Computed values

Li2SrTaNbO7 [I4mm], uniaxial [001] strain of -3%, laterally clamped by PBEsol -> average nearest-neighbor distance 2.018 Å, shortest center-to-vertex distance in the Li coordination polyhedron 2.025 Å, longest Li–neighbour distance in the first coordination sphere 2.025 Å
wurtzite LiBr, uniaxial [1-100] strain of -4.5%, laterally clamped by PBEsol -> average nearest-neighbor distance 2.472 Å, shortest center-to-vertex distance in the Li coordination polyhedron 2.472 Å, longest Li–neighbour distance in the first coordination sphere 2.487 Å
Nb2S3Se, 2D slab by PBEsol -> average nearest-neighbor distance 2.476 Å, thickness excluding van der Waals radii 3.276 Å, unit-cell edge length a 3.331 Å, lattice constant b 5.770 Å, average distance from the Nb site to its 6 nearest neighbors 2.492 Å
SiO2 [Pccn], (100)-plane biaxial strain: +1.6%, cell clamped out of plane by PBEsol -> average nearest-neighbor distance 1.627 Å, shortest center-to-vertex distance in the Si coordination polyhedron 1.624 Å, longest Si–neighbour distance in the first coordination sphere 1.633 Å